Simulation summary

With DFT (r2SCAN), we obtain for Va$_{Au}$ (q = 0) (4-fold site) in GaZn$_4$Au$_3$La$_2$ (space group #115) (cell size N$_{atoms}$ = 30) a mean outward displacement of first-shell atoms from the defect site of -0.167 Å and a largest displacement of a host atom of 0.251 Å.
With DFT (r2SCAN), we obtain for a neutral Fe-on-Ga antisite in Mn2FeGaC (space group P4/mmm) (30-atom cell) a mean outward displacement of first-shell atoms from the defect site of -0.014 Å and a largest displacement of a host atom of 0.032 Å.